Simulation summary

Y₂MgPtO₆ (space group P2₁/c) was studied in r²SCAN, where its atomisation energy per atom including spin-orbit effects equals 5.99 eV/atom. Mg5Ag3 (space group I4/mcm) was studied in r²SCAN, where its nearest-neighbour spacing d(Ag–Ag) equals 2.69 Å, its nearest-neighbour spacing d(Mg–Mg) equals 2.69 Å and its minimum Mg–Ag interatomic distance equals 2.80 Å.